Simulation summary

With r2SCAN, we obtain for the point defect Inᵢ⁰ in AlAs₃In₃P in Pm, monoclinic (relative to the pure elements, supercell of 32 atoms) an E_form of 3.60 eV.
Calculations on the (110) surface of NbCu2Zn3 in P4/mmm (6.0 Å film) with GAM yield a work function φ of 4.26 eV.
With r2SCAN, we obtain for the point defect Ga_{Ge} in tantalum digermanide in P3₂12, trigonal (1/18 substitution) an electronic DOS in a window of about ±0.4 eV centered on the Fermi energy of 0.299 states/eV per atom.
With r2SCAN, we obtain for a (001)-oriented slab of zirconium disulfide (around 13 angstroms thick, outermost sulfur swapped out for selenium) an E_vac − E_CBM of 5.48 eV.
With HSE06, we obtain for the point defect V_{Sn}⁰ in LaSeSn in I4/mmm, tetragonal (30-atom supercell) an electronic DOS in a window of about ±0.4 eV centered on the Fermi energy of 0.411 states/eV per atom.
With HSE06, we obtain for a BrClPb(110) slab in Pnma, orthorhombic (d_slab = 7.8 Å) a surface energy σ of 0.11 J/m2.
With RS-DDH, we obtain for Sr substituting for La in orthorhombic LaGaO3 in Pnma (1 in 8) (remark: doubtful: the run may have ended in a false, metastable or unconverged electronic or spin state) a calculated energy of the lowest unoccupied state relative to the highest occupied state of 0.000 eV and a highest spin moment of any atom of 0.075 μ_B.
With PBEsol, we obtain for the (11-20) surface of CaCuAs in P-6m2 (10.2 Å film) a calculated band gap Eg of 0.00 eV.
Calculations on Sc6WSb2 in P-62m with MACE-MPA-0 (machine-learned potential) yield a ΔEf of -0.45 eV per atom.
Calculations on the point defect Br_{S} in STeW in F4̄3m, cubic (1/16 substitution) with vdW-DF2 (remark: doubtful: the cells may differ in a second way, such as a distortion that only some of them made, so their differences needn't come from the stated change) yield an electronic DOS in a window of about ±0.4 eV centered on the Fermi energy of 0.655 states/eV per atom.
With MS-PBEl, we obtain for Cl₂HfTe₂ in C2/m, monoclinic an electronic DOS in a window of about ±0.2 eV centered on the Fermi energy of 0.194 states/eV per atom.
Calculations on the point defect V_{Cu}⁰ (next to 4 Al, 7 Cu and 3 Ru) in Al₃Cu₇Ru₂ in P3m1, trigonal (36-atom supercell) with r²SCAN+SOC yield an electronic DOS in a window of about ±0.4 eV centered on the Fermi energy of 0.468 states/eV per atom.
Calculations on Cd₄SeTe₄Zn in Cm, monoclinic with PBEsol yield a frequency of the lowest Γ-point optical mode (negative values denote imaginary frequencies) of 31.77 cm-1.
With LDA, we obtain for the point defect Zn_{Si} in chalcopyrite cadmium silicon phosphide (1/8 substitution) a substitutional energy of 1.76 eV.
With GFN1-xTB (tight binding), we obtain for the point defect As_{Ge} (site 1 of 3) in ordered Si₀.₅Ge₀.₅ in P3m1, trigonal (1/12 substitution) a calculated largest gap near EF of 0.310 eV and a calculated energy of the lowest unoccupied state relative to the highest occupied state of 0.000 eV. Experimentally, Si0.5Ge0.5 (alloy, amorphous) has an optical gap of 1.45 eV (film, hydrogenated a-Si,Ge:H, about 50 at.% Ge, glow discharge, Tauc plot).
Calculations on AlGa₂Ni₃ in P4/mmm, tetragonal with PBEsol yield an electronic DOS in a window of about ±0.2 eV centered on the Fermi energy of 0.431 states/eV per atom.